| Formula | Space group | Case | Method | Result |
|---|---|---|---|---|
| ScPb2NbO6 (scandium lead niobium oxide) | Amm2 | nitrogen substituting for oxygen (N_O) (next to 2 Sc), 8.33% N | r2SCAN0 | calculated HOMO-LUMO gap 2.006 eV; net spin magnetization integrated over the cell 1 Bohr magnetons; largest local spin magnetic moment μ_spin 0.535 Bohr magnetons |
| Mo4Se7Te | P3m1 | neutral molybdenum-site vacancy (V_Mo) (site 1 of 4), 48-atom cell | LDA | calculated HOMO-LUMO gap 0.000 eV |
| Sn2Pb2S3Se | R3m | phosphorus substituting for sulfur (P_S) (next to 6 Sn), 1 in 12 | r2SCAN | calculated HOMO-LUMO gap 0.000 eV |
| AlAgSSe | R3m | under +3% of biaxial strain in the (0001) plane (on the ordered crystal's own axes) | r2SCAN+D4 | calculated HOMO-LUMO gap 0.000 eV |